Calculated properties

| Crystal | Symmetry | Case | Functional | Remark | Result |
|---|---|---|---|---|---|
| ordered Hf0.5Zr0.5O2 | Pc, monoclinic | substitutional C impurity at the O site (C_O), polar orthorhombic phase, Hf and Zr in alternate (001) planes, charge +3, spin 1/2, on the O site with 2 Hf and 2 Zr at a mean 2.19 Å, about C1 symmetry, nucleus: O with 2 Zr at 2.12 to 2.30 Å and 2 Hf at 2.12 to 2.33 Å, 2.76 Å from the atom with the most spin | DD-PBE0 on HSE06 geometries | - | ¹⁷O isotropic hyperfine coupling constant -12.4 MHz; anisotropic ¹⁷O hyperfine coupling constant b (A∥ = a + 2b) -4.64 MHz; atomic spin population (Voronoi partitioning) 0.032 electrons |
| WO(CH3)Cl3 on W(110) | - | - | optB88-vdW//rev-vdW-DF2 | the same calculation in rev-vdW-DF2 missed its lab check; some starts fell apart, so it may be short-lived | E_f [W(s)/CH4(g)/HCl(g)/H2O(g)/H2(g) references] -4.67 eV |
| gas-phase EI fragmentation pathway WO2Cl2 + e⁻ → WO2Cl + Cl⁺ + 2e⁻ | - | - | CCSD(T)//ωB97X-D3(BJ) | not checked against measurements; some of this molecule's thresholds have a large triples correction | reaction threshold energy from thermochemistry at 0 K 17.47 eV |
| bare TiN(100) slab | - | reaction InCp → C5H4In* + H* (by C-H scission, with the H going to the surface's N; InCp = (cyclopentadienyl)indium), slab cell with a surface area of 1.16 nm² | RPBE//r2SCAN+rVV10 | r2SCAN+rVV10 missed its lab check on barriers; its electronic state is in doubt | activation energy Ea referenced to the adsorbed state 1.30 eV; saddle-point energy relative to the isolated reactants 1.59 eV |
| HCl on H-terminated 4H-SiC(0001), all top-layer Si dangling bonds capped by H | - | associative (non-dissociative) adsorption at 1.02 nm⁻² | r2SCAN+rVV10 | - | shortest adsorbate-surface H···H contact (non-bonded) 1.92 Å; largest Δd(Cl-H) on adsorption 0.006 Å |
| gaseous C2F3I⁻ | - | doublet, anion of: trifluoroiodoethylene | ωB97X-D3(BJ) | - | C-F bond length (min.) 1.338 Å; maximum C–F bond length 1.363 Å; distance between the C atoms 1.318 Å; C-I bond distance 2.680 Å |
| Si(001)-2×1 with adsorbed H on all spectator sites | - | band of the C-C stretch of CH bonded to C and Si (one mode per cell) at the reacting site after the step C2H2(g) → C2H2* (at the two atoms of one dimer (bare Si and bare Si)), A_cell = 2.4 nm² | DFT (PBEsol) | not checked against measurements; the product may have lower forms | IIR per cell (E ⊥ surface) 0.0 km/mol |
| amorphous In-Ga-Zn oxide (In:Ga:Zn = 3:1:2) | - | Ga atom (bonded to 4 O; 3.06 Å from the defect) at interstitial H (charge +1; as a hydroxyl; nearest metals Zn at 2.2 Å, Ga at 2.5 Å, Ga at 2.8 Å, Zn at 2.8 Å and In at 3.0 Å) | r2SCAN meta-GGA | such values missed their lab check; a learned potential made the glass; the sign means little, as η is near 1 | NQCC C_Q for Ga-71 -10.8 MHz; quadrupole asymmetry parameter η 0.98 |
| H2(a) → 2 H(a) over Ru(0001) predosed with O to 7.9 atoms/nm² | - | lateral cell area: 1.02 nm² | r2SCAN+rVV10//rev-vdW-DF2 | the same calculation in rev-vdW-DF2 missed its lab check on clean surfaces' barriers | activation energy from the adsorbed reactant 0.16 eV; reverse activation energy relative to the separately adsorbed products 0.28 eV; transition-state energy relative to the gas-phase reactant -0.30 eV; transition-state destabilization relative to the clean surface, both energies referenced to the gas (positive = less stable) 0.37 eV |
| amorphous phase of InGaZnO4 (270 K/ps quench) | - | In atom (bonded to 6 O at 2.07 to 2.42 Å), pristine, quenched model 3 | LAK on r2SCAN geometries | such values missed their lab check, which had only other elements; a learned potential made the glass | C_Q(¹¹⁵In) 226 MHz |
| gas-phase reaction IrCl3 → IrCl2 + Cl | - | - | a collision-limit estimate on PBE0-D3(BJ) | not checked against measurements; spin-orbit coupling is treated only roughly | log10(k∞,max/s⁻¹) at 200 °C -12.3; log10(k∞,max/s⁻¹) at 300 °C -7.6; log10(k∞,max/s⁻¹) at 400 °C -4.2 |
| NH2/NH-terminated β-Si3N4(0001) (6.0 and 6.0 nm⁻², respectively) | - | etch step (*N)2(*NH)Si(NH2) + HBr(g) → (*N)2(*NH)SiBr + NH3(g) (HBr replacing NH2), A = 1.50 nm² per surface cell | r2SCAN+rVV10 | the saddle covers only a later part of the step | net Bader charge on the reacting Si atom at the saddle point 2.97 e; net Bader charge on the reacting N atom at the saddle point -1.13 e; net Bader charge on the reacting Br atom at the saddle point -0.69 e; net Bader charge on the reacting H atom at the saddle point 0.39 e |
| first intermediate in the aqueous cleavage of the Si-O bond of Si(OH)2-O in the ring Si(OH)2O(SiH2O)2 (a cluster model of strained SiO2) by H3PO4 | - | 3 further explicit waters, etchant at 1 mol/L, associative path; at this point: adduct | ωB97M-V/SMD//B3LYP-D4 | - | Wiberg bond index (WBI) for the Si-O bond to the departing group 0.67; IAO charge on the central Si atom 1.86 e; leaving O atom charge (IAO) -1.02 e |
| amorphous SiO2 surface with an OH density of 4.1 nm⁻² | - | reaction O-H* + Ru(tmm)(CO)3 → O-Ru(CO)3(tmm·H)* (Ru(tmm)(CO)3 = tricarbonyl(trimethylenemethane)ruthenium) at a full inhibitor layer of 2,2,6,6-tetramethyl-3,5-heptanedione (enol) (bound by Hthd + OH* → C11H19O2* + H2O; 1.4 per nm²), less one molecule per cell,, slab cell with a surface area of 1.45 nm² | HSE06-D3(BJ)//r2SCAN+rVV10 | not checked against measurements; one patch of a glass that a learned potential made; the slab has a lower form | saddle-point energy relative to the isolated reactants 0.30 eV; activation energy Ea referenced to the adsorbed state 1.14 eV; shift of the transition-state energy by the inhibitor, inhibited less uninhibited surface, each at its best site 0.18 eV; reaction energy to the adsorbed products, relative to the separated reactants -0.87 eV |
| monoclinic Hf0.5Zr0.5O2 (P21/c) containing Mo substituents at 12.5% of cation sites, with charge neutrality kept by cation vacancies at 6.25% of cation sites | - | stress-free, Zr14Hf12Mo4O64 SQS supercell, one configuration | r2SCAN+rVV10 | not checked against measurements | ε∞ (mean) 4.98 |
| N vacancy near the pseudomorphic Al0.25Ga0.75N/GaN(0001) interface | - | interface 1: Ga-polar GaN(0001) in contact with Al0.25Ga0.75N, site 1.0 Å into Al0.25Ga0.75N with 4 Ga neighbours | HSE06 hybrid DFT | one site in one model | total spin magnetization in charge state +1 0.00 Bohr magnetons; shortest distance between Ga atoms on opposite sides of the vacancy, charge state +1 3.21 Å |